Calculated properties

At the r2SCAN+D3(BJ)-ATM level, the Y-Zn-Al compound Y3Zn2Al3 (space group Cmcm) shows a mean atomic volume of 21.3 Å3/atom.
At the HSE level, Rb2RuCl5Br(100) (space group I4mm) (3.5-Å-thick slab) shows a largest atomic spin magnetic moment of 1.565 Bohr magnetons.
At the vdW-DF3-opt2 level, a (100)-oriented surface of platinum telluride PtTe5 (space group P2/m) (5.1-Å-thick slab) shows a DOS within ~0.2 eV of EF of 0.570 states/eV per atom.
At the DFT-LDA level, the rubidium molybdenum tungsten bromide Rb2MoWBr12 (space group R-3m) (remark: doubtful: it includes the strain energy of another functional's geometry) shows an enthalpy of formation of -1.17 eV/atom.
According to r²SCAN, Li5ReN4 (space group Pmmn) has an optical absorption threshold at 10 per micron of 3.624 eV, an optical reflectivity at a wavelength of 589 nm of 17.59 %, a n at 589 nm of 2.445, an imaginary part of the refractive index at 589 nm of 0.000, a n at 193 nm of 1.976 and an imaginary part of the refractive index at 193 nm of 1.052.
According to r²SCAN, Al substituting for Sn (site 1 of 2) in CaRu4Sn6 (space group I-42m) (1 in 18) has a DOS within ~0.4 eV of EF of 0.711 states/eV per atom.
At the DFT-LDA level, the Mg-Tm compound MgTm (space group Pm-3m) shows a DOS within ~0.2 eV of EF of 7.679 states/eV per atom, a mean Fermi velocity ⟨vF⟩ of 0.495 10⁵ m/s, a spin polarisation near the Fermi level of -90.06 % and a largest atomic spin magnetic moment of 1.211 Bohr magnetons.
According to HISS, the neutral point defect Vac_W (site 2 of 4) in W4MoS7Se3 (space group Cm) (30 atoms per supercell) has a theoretical energy separation between the highest filled and lowest empty states of 0.000 eV.
At the GGA-PBEsol level, the barium oxide BaO3 (space group Aea2) (remark: doubtful: two programs disagree under PBEsol) shows an electron band mass of 1.29 m_e.
At the SCAN+rVV10 level, the Ru-Co-Ni-Zn compound RuCo3Ni3Zn (space group Fmm2) shows a DOS within ~0.4 eV of EF of 0.835 states/eV per atom, a spin polarisation near the Fermi level of -16.83 % and a largest atomic spin magnetic moment of 1.912 Bohr magnetons.
At the r²SCAN level, the Ru-Ni-Pt-Al compound Ru4NiPt3Al8 (space group I4/mmm) shows an enthalpy of formation of -0.97 eV/atom.
According to GGA-PBEsol, a (100)-oriented surface of chromium arsenide CrAs2 (space group C2/m) (15.3-Å-thick slab) has a DOS within ~0.2 eV of EF of 0.568 states/eV per atom, a spin polarisation near the Fermi level of -6.53 % and a largest atomic spin magnetic moment of 1.449 Bohr magnetons.
At the GGA-PBEsol level, GaAl5 (space group P-3m1) shows a DOS within ~0.4 eV of EF of 0.414 states/eV per atom.
At the PBEsol+DMFT level, the calcium cobalt nickel germanide CaCoNiGe2 (space group I-4m2) shows a highest long-lived on-site d-electron moment in the paramagnetic (PM) phase of 0.381 Bohr magnetons, a largest instantaneous d-shell moment m_inst of 1.428 Bohr magnetons and a m*/m_band of 1.480.
According to DFT-LDA, a (110)-oriented surface of calcium scandium hafnium nitride CaScHf2N4 (space group Imma) (9.1-Å-thick slab) (remark: doubtful: it includes the strain energy of another functional's geometry) has a surface energy γ of 1.60 J/m^2.
According to HSE, a neutral Mo vacancy (site 1 of 2) in TaWMo2S8 (space group Pm) (24-atom cell, from the pure elements) (remark: doubtful: it includes the strain energy of another functional's geometry) has an E_f of 7.06 eV.
At the r²SCAN level, Bi substituting for W in WO3 (space group P-421m) (1 in 8) shows a unit-cell parameter a of 7.682 angstrom, a unit cell dimension c of 3.895 angstrom, an average nearest-neighbor distance at the 6-coordinate dopant site of 2.039 angstrom and an atomic volume change ΔΩ/Ω0 of 2.464 %.
According to r²SCAN, a (11-20)-oriented surface of Ba-Ca compound BaCa6 (space group R-3) (8.2-Å-thick slab) (remark: doubtful: it includes the strain energy of another functional's geometry) has a surface energy γ of 0.56 J/m^2.
According to SCAN+rVV10, half-Heusler NaCdAs(110) (18.4-Å-thick slab) (remark: doubtful: it includes the strain energy of another functional's geometry) has a surface energy γ of 0.49 J/m^2.
At the PET-OMat-S (machine-learned potential) level, the (110) surface of zircon-type ScVO4 (space group I41/amd) (7.2 Å film) shows a surface energy γ of 0.68 J/m^2.
According to DFT-LDA, SbSe2 (space group R-3m) (remark: doubtful: it relaxed to a cell whose proportions differ from the given one's by over 8%) has a theoretical band-gap energy of 0.00 eV.
According to DFT-LDA, the neutral point defect Vac_Mg (next to 10 Mg and 2 Ni) in Mg-Ni compound Mg5Ni (space group P-62m) (nickel-rich, 36 atoms/cell) (remark: doubtful: it includes the strain energy of another functional's geometry) has an E_f of 0.62 eV.
According to r2SCAN+rVV10+SOC, Sb substituting for Sn in Zr5Sn3C (space group P63/mcm) (1 in 12) has a DOS within ~0.4 eV of EF of 0.507 states/eV per atom.
According to r²SCAN, YbHBr (space group P4/nmm) has a mean atomic volume of 19.7 Å3/atom.